Simulation summary

## pristine (0001) facet of β-phase Si₃N₄, surface N atom (bonded to 2 Si, and to Si of the adsorbate; 0.2 Å below the adsorbate-free surface's top heavy atom) beside reacted SiHMe3 (split into C2H7Si (on N and Si) and CH3 (on Si)), surface coverage 0.67 nm⁻²
HSE06 ΔSCF on r2SCAN+rVV10 geometries results
remark: its lab check passed, but had no case like this; the surface is metastable, as it has a lower form; other products may be lower
N 1s BE (vs. E_vac of the adsorbate-free surface, one-point calibration to experiment): 403.46 eV
N 1s core-level shift with respect to the substrate line: 0.80 eV

## amorphous SiO₂ bearing 4.1 silicon-bound CH₃ groups per square nanometer, N atom (in NH; bonded to H, and to C and Si of the surface) of reacted atomic N (turned into CH3N (with CH3 from the slab, on Si)), surface coverage 0.69 nm⁻²
HSE06 ΔSCF on r2SCAN+rVV10 geometries results
remark: its lab check passed, but had no case like this; one small patch, and a learned potential made the glass; other products may be lower
N 1s BE (vs. E_vac of the adsorbate-free surface, one-point calibration to experiment): 404.20 eV

## hydroxylated monoclinic HfO2(-111), with 2.3 terminal OH and 2.3 bridging OH per nm², N atom (in C4H12N2Sn; bonded to 2 C and Sn) of the adsorbed product of the step O-H* + O-Sn(NMe2)3* → (O)2Sn(NMe2)2* + HNMe2 (earlier: Sn(NMe2)4 binds at O-H and loses NMe2 as HNMe2), coverage 0.76 per nm²
HSE06 ΔSCF on r2SCAN+rVV10 geometries results
remark: its lab check passed, but had no case like this; the product may have lower forms
N 1s BE (vs. E_vac of the adsorbate-free surface, one-point calibration to experiment): 403.66 eV

## AlN(10-10), with one NH2 on each top Al and one H on each top N, N atom (in C6H18N3Sn; bonded to 2 C and Sn; one of 2 alike) of the adsorbed product of the step N-H* + Sn(NMe2)4 → N-Sn(NMe2)3* + HNMe2, coverage 1.08 per nm²
PBEsol ΔSCF on r2SCAN+rVV10 geometries results
remark: its lab check passed, but had no case like this; the product may have lower forms
N 1s BE (vs. E_vac of the adsorbate-free surface, one-point calibration to experiment): 401.49 eV
N 1s core-level shift with respect to the substrate line: 0.54 eV